Calculated properties

formula  space group  method  reflectivity (450 nm) [%]  reflectivity (550 nm) [%]  reflectivity (633 nm) [%]  reflectivity (650 nm) [%]
cubic intermetallic Sc₂AuGa  Fm-3m  r²SCAN  43  42  40  41
orthorhombic intermetallic MgInGa₁₄  Amm2  r²SCAN  89  88  88  88
cubic intermetallic V₂RuGa  F-43m  r²SCAN  61  60  58  58
tetragonal calcium scandium iridium germanide Ca₂ScIr₄Ge₃  P-4m2  r²SCAN  47  47  47  46